DFT-HSE06 predicts that the S–La complex (S<sub>O</sub>–La<sub>Hf</sub>) in monoclinic HfO<sub>2</sub> [P2<sub>1</sub>/c] (remark: a level of La_Hf–S_O may be missing; shallow levels aren't counted) has a q<sub>min</sub> (most negative stable charge) of -1 e.
DFT-HSE06 predicts that the Mg–La complex (Mg<sub>Hf</sub>–La<sub>Hf</sub>) in ordered Hf<sub>0.5</sub>Zr<sub>0.5</sub>O<sub>2</sub> [Pc] (an ordered alloy) (remark: shallow levels aren't counted) has a q<sub>min</sub> (most negative stable charge) of -3 e.
DFT-HSE06 predicts that Cl on O's site next to N on O's site in β-Ga2O3 [C2/m] (remark: shallow levels aren't counted) has a q<sub>min</sub> (most negative stable charge) of 0 e.
DFT-HSE06 predicts that the Cl–C complex (Cl<sub>O</sub>–C<sub>O</sub>) in monoclinic ZrO<sub>2</sub> [P2<sub>1</sub>/c] (remark: a level of C_O–Cl_O may be missing; shallow levels aren't counted) has a q<sub>min</sub> (most negative stable charge) of -2 e.